Calculated properties

compound	space group	system	theory	remark	result
Ti2Mn3Fe	No. 166	-	DFT (PBEsol)	-	energy of formation -0.32 eV per atom
LaTi2MgC	P4/mmm	-	PET-OMat-S (machine-learned potential)	without LO-TO splitting	top optical phonon 469 cm⁻¹
Sn2Cd3Se2Te3	No. 160	constrained to the Sn2Ge3Se2Te3 lattice	AM05	-	density of states within about 0.2 eV of the Fermi level 0.205 states/eV per atom
CaZn3W4O16	P2	-	DFT (PBEsol)	doubtful: two programs disagree under PBEsol	hole mass (harmonic mean over directions) 2.619 m_e
Au3Cu	Pm-3m	+1.2% shear strain between [110] and [001]	DFT (r2SCAN)	-	lowest optical phonon at the zone centre (negative if imaginary) 77.82 cm⁻¹
Ag2ZnSnS4	I-4	-	hybrid DFT (HSE06)	-	calculated band gap 1.73 eV
Ag4Pt2GaGe	No. 187	-	DFT (PBEsol)	-	lowest optical phonon at the zone centre (negative if imaginary) 53.37 cm⁻¹
Ga2GeTe	No. 122	+2% biaxial strain parallel to (001)	optPBE-vdW	-	volume 28.7 Å³ per atom
Cu2ZnCdV2O8	No. 12	+1.5% biaxial strain parallel to (001)	PET-OMat-S (machine-learned potential)	-	energy relative to the unstrained cell 2.727 meV/atom; mean in-plane stress, positive in tension 2.325 GPa
Rh2MnAl	No. 123	-	optB88-vdW	-	density of states within about 0.2 eV of the Fermi level 0.477 states/eV per atom; mean Fermi velocity 3.023 10⁵ m/s; spin polarisation near the Fermi level 71.57 %; largest spin moment on one atom 3.399 μB
MgCdHg2Se4	No. 156	-	DFT (r2SCAN)	-	lattice constant a 4.329 Å; lattice constant c 14.09 Å; density 6.202 g/cm³; mean distance to the nearest neighbour 2.636 Å
Ti3Zn2Cd	No. 65	-	DFT (PBEsol)	-	density of states within about 0.2 eV of the Fermi level 1.105 states/eV per atom; spin polarisation near the Fermi level -14.45 %; shear modulus (Hill average) 40.58 GPa; Young's modulus (Hill average) 108.5 GPa; largest spin moment on one atom 0.384 μB; Poisson's ratio (Hill average) 0.336